Calculated properties

tetragonal Ca4BiSbS [I4mm] by r2SCAN with spin–orbit coupling (remark: The undoped crystal's own electrons and holes change the coefficient by 10 μV/K or more up to 10¹⁸ per cm³ at 900 K, and the second set's often at heavier doping and lower temperature too. Those values hang on the gap, and on giving electrons and holes the same relaxation time. r2SCAN usually makes a gap too narrow. HSE06 gives these bands a gap of 1.03 eV) => intrinsic σ/τ along the a axis at 600 K 0.0010 ×10¹⁸ per Ω m s, intrinsic σ/τ along the a axis at 900 K 0.031 ×10¹⁸ per Ω m s, conductivity-to-relaxation-time ratio (undoped, c direction, 600 K) 0.00094 ×10¹⁸ per Ω m s, conductivity-to-relaxation-time ratio (undoped, c direction, 900 K) 0.025 ×10¹⁸ per Ω m s
tetragonal K4CuV5O15Cl [P4] by DFT (r2SCAN) => nearest-neighbour V–O distance 1.58 Å, nearest-neighbour Cu–O distance 1.94 Å, nearest-neighbour Cu–Cl distance 2.54 Å, nearest-neighbour K–O distance 2.82 Å
β-VO(SO4) by r2SCAN+U => root mean square displacement (RMSD) of V along the crystallographic a axis at 298 K 0.067 Å, r.m.s. amplitude of vibration of vanadium parallel to the b axis at 298 K 0.069 Å, u_rms of V along c at 298 K 0.077 Å, root mean square displacement (RMSD) of S along the crystallographic a axis at 298 K 0.074 Å, r.m.s. amplitude of vibration of sulfur parallel to the b axis at 298 K 0.066 Å, u_rms of S along c at 298 K 0.069 Å
orthorhombic Cd3(BO3)2 [Pnnm] by DFT (r2SCAN) => centre of the most intense infrared absorption band 1230 1/cm, integrated IR intensity (strongest peak) 2771 km/mol, total integrated IR intensity 7761 km/mol, highest polar longitudinal optical phonon frequency 1353 1/cm
dolomite CaMg(CO3)2 [R-3], electrons in the conduction band by r2SCAN with spin–orbit coupling => maximum power factor divided by relaxation time at 300 K 7.5 ×10¹⁰ W/(m K² s), maximum power factor divided by relaxation time at 600 K 21 ×10¹⁰ W/(m K² s), maximum power factor divided by relaxation time at 900 K 31 ×10¹⁰ W/(m K² s)
hexagonal TiAuAl [P6_3/mmc] by DFT (r2SCAN) => percent change in lattice parameter a per 1% change in volume 0.26, % change in c per 1% change in cell volume 0.48
monoclinic KLaSiSe4 [P2_1] by r2SCAN+rVV10 and r2SCAN (remark: signs depend on the cell's orientation) => piezoelectric constant d14 -0.3 pC/N, piezoelectric constant d16 -1.9 pC/N, piezoelectric constant d21 -0.2 pC/N, piezoelectric constant d22 16.2 pC/N, piezoelectric constant d23 -6.0 pC/N, piezoelectric constant d25 -1.7 pC/N
orthorhombic NaV2O5 [Pmn2_1] by r2SCAN+U (remark: has imaginary modes) => frequency of the most unstable phonon mode -50 1/cm, largest phonon frequency in the Brillouin zone 1058 1/cm, highest LO phonon frequency at Γ 1056 1/cm
Zn2SnTe4 [P-42m], holes by r2SCAN with spin–orbit coupling (remark: The undoped crystal's own electrons and holes change the coefficient by 10 μV/K or more up to 10¹⁹ per cm³ at 300 K, up to 10²⁰ at 600 K and up to 10²⁰ at 900 K, and the second set's often at heavier doping and lower temperature too. Those values, of which some even have their sign reversed, hang on the gap, and on giving electrons and holes the same relaxation time. r2SCAN usually makes a gap too narrow. HSE06 gives these bands a gap of 0.19 eV) => absolute Seebeck coefficient S(T = 900 K) at doping level N = 1e+18 cm⁻³ -53 μV/K, absolute Seebeck coefficient S(T = 900 K) at doping level N = 1e+19 cm⁻³ -33 μV/K, absolute Seebeck coefficient S(T = 900 K) at doping level N = 1e+20 cm⁻³ 126 μV/K, absolute Seebeck coefficient S(T = 900 K) at doping level N = 1e+21 cm⁻³ 115 μV/K
monoclinic CuScTe2 [C2/m] by HSE06 with spin–orbit coupling => S (undoped, third-best conducting axis, 300 K) 296 μV/K, S (undoped, third-best conducting axis, 600 K) 135 μV/K, S (undoped, third-best conducting axis, 900 K) 317 μV/K
orthorhombic Sr2PN3 [Cmce] by DFT (r2SCAN) => computed lowest direct bandgap 2.79 eV
monoclinic Sb3AsS6 [P2_1/m] by r2SCAN+rVV10 => pressure coefficient dω/dp of the highest optical phonon -0.4 cm-1/GPa, γ_i of the highest-frequency mode -0.02, lowest mode Grüneisen constant from 50 cm-1 upwards -1.3, bulk modulus (K) 23 GPa
monoclinic BeSnAsP [Cc], electrons in the conduction band by HSE06 with spin–orbit coupling => maximum power factor divided by relaxation time at 300 K 8.9 ×10¹⁰ W/(m K² s), maximum power factor divided by relaxation time at 600 K 39 ×10¹⁰ W/(m K² s), maximum power factor divided by relaxation time at 900 K 83 ×10¹⁰ W/(m K² s)
rhombohedral HgInAsSe [R3m] by r2SCAN with spin–orbit coupling (remark: The undoped crystal's own electrons and holes change the coefficient by 10 μV/K or more up to 10¹⁹ per cm³ at 300 K, up to 10¹⁹ at 600 K and up to 10²⁰ at 900 K, and the second set's often at heavier doping and lower temperature too. Those values, of which some even have their sign reversed, hang on the gap, and on giving electrons and holes the same relaxation time. r2SCAN can close a real gap) => intrinsic σ/τ along the a axis at 300 K 0.53 ×10¹⁸ per Ω m s, intrinsic σ/τ along the a axis at 600 K 1.5 ×10¹⁸ per Ω m s, intrinsic σ/τ along the a axis at 900 K 2.7 ×10¹⁸ per Ω m s, conductivity-to-relaxation-time ratio (undoped, c direction, 300 K) 0.33 ×10¹⁸ per Ω m s, conductivity-to-relaxation-time ratio (undoped, c direction, 600 K) 1.2 ×10¹⁸ per Ω m s, conductivity-to-relaxation-time ratio (undoped, c direction, 900 K) 2.4 ×10¹⁸ per Ω m s
triclinic CuMnO3 [P-1], temperature: 600 K by r2SCAN+U => a-axis κ_ph within one 100 nm crystallite 5.4 W/(m·K), single-grain lattice thermal conductivity κ_l (b axis, 100 nm grain) 5.3 W/(m·K), intragrain lattice thermal conductivity along c for a grain size of 100 nm 4.9 W/(m·K)
cubic KF [Fm-3m] by hybrid DFT (HSE06) => electronic part of the relative permittivity (ε_el) 1.89, refractive index 1.37, birefringence 0.000, below-bandgap Fresnel reflectance 0.025, α_e 2.05 Å³ per formula unit [lab value: electronic permittivity = 1.8 (square of refractive index), refractive index = 1.363 (cubic, at 589 nm, 298 K)]